Computed values

WC predicts that LaPtGaN in P4/nmm has a density of states within about 0.2 eV of the Fermi level of 0.329 states/eV per atom.
r2SCAN+rVV10 gives orthorhombic CuAg₃Mo₂Te₈ in No. 22 ((010) biaxial strain, ε = +2%) a lattice constant a of 12.09 Å, a lattice constant b of 11.87 Å, a lattice constant c of 12.40 Å, a density of 5.975 g/cm³, a mean distance to the nearest neighbour of 2.614 Å and a shortest distance from Ag to its first shell of neighbours of 2.741 Å.
In the lab, unstrained Bi2Se3 (tetradymite, R-3m) shows a band gap of 0.27 eV (298 K). GW (G₀W₀@r2SCAN) predicts that orthorhombic Bi₂Se₃ in No. 62 ((001) biaxial strain, ε = +0.75%) has a calculated smallest direct gap of 1.433 eV.
EAM (force field) predicts that orthorhombic Ti₅MoFe₆ in No. 71 (+1.2% strain applied along the [100] axis) has an energy relative to the unstrained cell of 1.069 meV/atom and a uniaxial stress, positive in tension of 2.072 GPa.
HSE06 hybrid DFT predicts that orthorhombic SrMgS₂ in No. 59 has an energy of formation of -1.85 eV per atom.
revTPSS predicts that a 2D sheet of WMoS₃Se (uniaxially strained in-plane by +2%, normal to a shortest lattice vector, remaining dimensions unchanged) (remark: doubtful) has an electron affinity of 4.37 eV.
vdW-DF2 gives CoNi12Au3 in P4/mmm an energy of formation of 0.08 eV per atom.
rev-vdW-DF2 predicts that ReWSe4 in P-3m1 has a volume of 20.3 Å³ per atom.